r2SCAN+rVV10 on rescaled rev-vdW-DF2 geometries gives outward migration of H at the γ-TiAl(110) surface with Al termination (indices of the four-atom cell, 1.5 H atoms/nm², from its most stable site 2.15 to 5 Å deep to that up to 2.15 Å deep) (remark: not checked against measurements; the slab may have a lower magnetic state) an overall barrier (without zero-point energy) of 0.61 eV. optB88-vdW//rev-vdW-DF2 predicts that the splitting of surface-bound AlI3 into adsorbed AlI2 and one iodine adatom on the aluminum-terminated (110) face of Al3Ti precovered with 15.0 fluorine atoms per square nanometer (A = 1.4 nm²) (remark: the same calculation in rev-vdW-DF2 missed its lab check on clean surfaces' barriers; the layer has a lower arrangement that the search missed; the surface itself rearranges; the layer rearranges into a higher form than its reference, and a lower one may exist; may include a further rebuilding of the surface; only an estimate, as no saddle converged; it binds differently on the clean surface) has an energy of the transition state less that on the clean surface, both relative to the gas of 2.36 eV. hybrid DFT (HSE06) gives the Zr–Ti complex (Zr_Hf–Ti_Hf) in monoclinic HfO2 [P2_1/c] (charge -2, spin 1, about C1 symmetry, nucleus: Hf with 7 O at 2.05 to 2.25 Å, 4.02 Å from the atom with the most spin) (remark: hardly checked against measurements for such a metal; the isotropic part lacks core polarization) a principal ¹⁷⁷Hf hyperfine value (smallest in size) of 2.00 MHz, a principal ¹⁷⁷Hf hyperfine value (middle in size) of 2.04 MHz and a principal ¹⁷⁷Hf hyperfine value (largest in size) of 2.57 MHz. transition-state theory with Eckart tunneling on PBE0-D3(BJ)//ωB97X-D3(BJ) predicts that the gas-phase protolysis SiH2I2 + (CH3)2NNH2 → SiHI2NHN(CH3)2 + H2 (remark: the same calculation in ωB97M-V missed its lab check on rates) has a log10 of the rate constant in cm³ molecule⁻¹ s⁻¹ (100 °C, high-pressure limit) of -32.1, a log10 of the rate constant in cm³ molecule⁻¹ s⁻¹ (200 °C, high-pressure limit) of -28.8, a log10 of the rate constant in cm³ molecule⁻¹ s⁻¹ (300 °C, high-pressure limit) of -26.6 and a log10 of the rate constant in cm³ molecule⁻¹ s⁻¹ (400 °C, high-pressure limit) of -24.9. rev-vdW-DF2 gives HCOOH adsorbed on Ir(211) with a precoverage of 9.1 CO nm⁻² (A = 1.09 nm²) (remark: this method missed its lab check on clean surfaces) an adsorption energy (negative if bound) of -0.60 eV and a change in adsorption energy from the clean surface (positive if weaker) of 0.52 eV. HSE06 on r2SCAN geometries gives a Ga atom (bonded to 5 O; 3.97 Å from the defect) at an O vacancy holding two H (charge +2; as one H on metal and a hydroxyl; the missing O was bonded to 3 Ga; nearest metals Ga at 1.8 Å, Ga at 1.8 Å, Ga at 2.3 Å, Ga at 2.9 Å and Ga at 3.3 Å) in Ga2O3 in the amorphous state (remark: such values missed their lab check; a learned potential made the glass) a quadrupole coupling C_Q of ⁷¹Ga of 20.0 MHz. LC-ωPBE-D3(BJ)/SMD//B3LYP-D4 predicts that Si–Si bond cleavage in the SiGe cluster model SiF3-Si(SiH3)(GeH3)2 by F⁻ in aqueous solution (associative pathway, 3 additional explicit waters, etchant concentration 1 mol/L) (remark: this method missed its lab check) has a Gibbs energy of the first intermediate relative to the separated reactants (adduct, 25 °C) of -19.9 kJ/mol, a Gibbs energy of the second transition state relative to the separated reactants (Si-O forms, 25 °C) of 7.4 kJ/mol, a Gibbs energy of the second intermediate relative to the separated reactants (adduct, 25 °C) of -5.7 kJ/mol, a Gibbs energy of the third transition state relative to the separated reactants (Si-Si breaks and H transfer, 25 °C) of 48.3 kJ/mol, a Gibbs energy of the third intermediate relative to the separated reactants (with the bond broken and a new group on the center, 25 °C) of 28.9 kJ/mol and a Gibbs energy of the product complex relative to the separated reactants (25 °C) of -102.3 kJ/mol. PBEsol ΔSCF on r2SCAN+rVV10 geometries predicts that an O atom (in C6H17HfN2O; bonded to H and Hf, and to Zr of the surface) of the adsorbed product of the step O-Hf(NEtMe)3* + H2O → O-Hf(NEtMe)2(OH)* + HNEtMe (earlier: Hf(NEtMe)4 binds at O-H and loses NEtMe as HNEtMe) on hydroxylated monoclinic ZrO2 (001) facet with 7.5 μ-OH groups per nm² (coverage 0.93 × 10¹⁴ cm⁻²) (remark: its lab check passed, but had no case like this; the product may have lower forms) has a core-level O 1s binding energy (from the vacuum level of the adsorbate-free surface, calibrated to one measured line) of 536.69 eV and a core-level O 1s binding-energy shift (relative to the substrate's own line) of 1.56 eV. LAK on r2SCAN geometries gives an O atom (bonded to 2 Ga and 2 Zn at 1.87 to 2.13 Å) in amorphous In-Ga-Zn oxide (In:Ga:Zn = 1:3:6) (defect-free, quenched sample 6) (remark: such values missed their lab check; a learned potential made the glass) a quadrupole coupling C_Q of ¹⁷O of 4.40 MHz. DD-PBE0 on HSE06 geometries predicts that the Mg–F complex (Mg_Ti–F_O) in rutile TiO2 [P4_2/mnm] (charge 0, spin 1/2, about C1 symmetry, nucleus: F with 1 Mg at 2.01 Å and 2 Ti at 2.09 to 2.11 Å, part of the defect, 2.6 Å from the atom with the most spin) (remark: this charge is never the stable one) has an isotropic ¹⁹F hyperfine coupling a of -8.89 MHz, an axial ¹⁹F hyperfine coupling b (A∥ = a + 2b) of -1.82 MHz and a net spin on the atom (in its Voronoi cell) of -0.001 electrons. r2SCAN+rVV10 predicts that the etch step (*N)SiF3 + H2O(g) → *NH + SiF3(OH)(g) (H2O breaking the last Si-N back bond; once the site has reacted with 2 HF) on β-phase Si3N4 (0001) surface functionalized with fluorine at 6.0 atoms/nm² and NH at 6.0 groups/nm² (in-plane cell area of 1.50 nm²) has a zero-point correction to the activation barrier (from the adsorbed state) of -0.06 eV, a zero-point correction to the transition-state energy (relative to the separated reactants) of 0.00 eV, a zero-point correction to the adsorption energy before reaction of 0.07 eV and a zero-point correction to the reaction energy (from the separated reactants to the separated products) of 0.05 eV. LAK on r2SCAN geometries gives an O atom (bonded to 3 In; to 4 In without the defect; 3.72 Å from the defect) at interstitial H (charge -1; as a hydroxyl; nearest metals In at 2.4 Å, In at 2.7 Å, In at 2.8 Å, In at 2.8 Å and Zn at 3.2 Å) in amorphous indium-zinc oxide (5:1 In:Zn) (remark: such values missed their lab check; a learned potential made the glass; it may ionize in a larger cell; metals trap two of the electrons, and in HSE06 such forms are almost never as stable as charge +1; includes a lasting rearrangement of the glass) a quadrupole coupling C_Q of ¹⁷O of 4.29 MHz.